| crystal | space group | system | functional | distance from the Zn atom to its nearest neighbour, N (charge -3) [Å] | displacement of the Zn atom from the lattice site (charge -3) [Å] |
|---|---|---|---|---|---|
| Al7BN8 | Cm | Zn at the Al position (ZnAl), atomically ordered alloy, substitution at the 4b Wyckoff site, 4 neighbouring N atoms, average site–N distance 1.90 Å | DD-RSH-CAM | 1.97 | 0.04 |